interstitial Cu atom in the vicinity of the a-Al2O3/a-InGaZn4O7 interface (1.8 Å deep in the amorphous Al2O3 measured from interface #1, number of O bonds 4 for charge +3 e and 4 for charge +1 e) was studied in HSE06 (remark: one site in one model; this method missed its lab check), where its one third of the trace of the 63Cu hyperfine tensor A, atom with the most spin, charge state +2 equals -422.8 MHz.